First-principles data

Crystal  Space group  Case  Method  Remark  top zone-centre optical mode [1/cm]
HfMoN2  P-6m2  -  GGA-PBE  without LO-TO splitting  529
Ti2SiGe  C2/m  -1.2% biaxial strain in the (001) plane  PET-MAD-S 1.6 (machine-learned potential)  without LO-TO splitting  371
O3-NaO₂Sc  R3̄m  +4.5% (0001) biaxial strain, out-of-plane dimension fixed  GGA-PBEsol  without LO-TO splitting  481
ordered ZnS₀.₅Se₀.₅  P3m1  -  PET-OMat-S+D3(BJ) (machine-learned potential)  without LO-TO splitting  332
InBNSb  P3m1  -  PBE+D3(BJ)  without LO-TO splitting  843
CuPt-ordered GaAlAs2  R3m  -  PET-OMat-S+D3(BJ) (machine-learned potential)  without LO-TO splitting  361
ordered InP₀.₅As₀.₅  P3m1  -  PET-OMAD-S (machine-learned potential)  without LO-TO splitting  297
LiAgBi2O6  R32  -  MACE-MPA-0 (machine-learned potential)  without LO-TO splitting  544
Lu₂MgO₄  I4/mmm  under 4.5 GPa pressure  MACE-MPA-0+D3(BJ) (machine-learned potential)  without LO-TO splitting  965
Cd₂HgTe₃  I4̄m2  -2.4% biaxial strain parallel to (001)  GGA-PBEsol  without LO-TO splitting  154
cubic Cl₃CsPb  Pm3̄m  -  PET-OMAD-S (machine-learned potential)  without LO-TO splitting  137
NaAgH2S2  Pccm  -  PET-OMat-S (machine-learned potential)  without LO-TO splitting  2612